First-principles data

Compound & Symmetry & Case & Theory & Remark & Result & expt. \\
\hline
CdZn₃SeTe₃ & R3m & at 4 GPa & PBEsol & - & lowest optical phonon at the zone centre (negative if imaginary) 25.23 cm⁻¹ & - \\
SrAuO₂ & C2/m & - & MACE-MPA-0 (machine-learned potential) & - & formation energy -1.64 eV per atom & - \\
TaNbO₂Br₄I₂ & Cm & +1.6% uniaxial strain along [001] & rVV10 & - & volume 28.2 Å³ per atom & - \\
Na₃Ta₂BiO₉ & P3̄m1 & - & PBEsol & doubtful & hole mass (harmonic mean over directions) 1.526 m_e & - \\
Ag2ZnSiS4 & Pc & -1% uniaxial strain along [001] & HSE06 & - & lattice constant a 6.433 Å; lattice constant b 6.627 Å; lattice constant c 10.11 Å; density 4.305 g/cm³; mean distance to the nearest neighbour 2.263 Å; shortest distance from Ag to its first shell of neighbours 2.533 Å & unstrained Ag2ZnSiS4 (monoclinic, Pc): density = 4.366 g/cm³ (calculated from X-ray cell) \\
Sc₂CoIn & P4/mmm & - & WC & - & density of states within about 0.2 eV of the Fermi level 0.475 states/eV per atom; mean Fermi velocity 4.340 10⁵ m/s; spin polarisation near the Fermi level 16.80 %; largest spin moment on one atom 0.953 μB & - \\
La3Au & P4/mmm & - & PET-OMat-S (machine-learned potential) & - & shear modulus (Hill average) 17.08 GPa; Young's modulus (Hill average) 43.30 GPa; elastic constant C11 60.72 GPa; elastic constant C12 19.26 GPa; elastic constant C13 23.72 GPa; elastic constant C33 33.91 GPa & - \\
hcp cobalt metal & P6₃/mmc & +3% shear strain between [1-100] and [0001] & PBEsol & - & magnetic moment 1.58 μB per atom & unstrained Co (P63/mmc): saturation moment per atom = 1.72 μB (bulk) \\
HfAuZn₂ & F4̄3m & - & vdW-DF3-opt2 & - & density of states within about 0.2 eV of the Fermi level 0.345 states/eV per atom; mean Fermi velocity 6.822 10⁵ m/s & - \\
Pb₃C₂Ge & Cm & - & HSE06 & - & calculated band gap 0.00 eV & - \\
Ti₂CrMn₂Fe & C2/m & on the lattice of Zr2CrMn2Fe & MACE-MPA-0 (machine-learned potential) & - & lowest optical phonon at the zone centre (negative if imaginary) 117.7 cm⁻¹ & - \\
Sr₂Sc₂O₅ & P4/mmm & - & BLYP & - & volume 15.2 Å³ per atom & - \\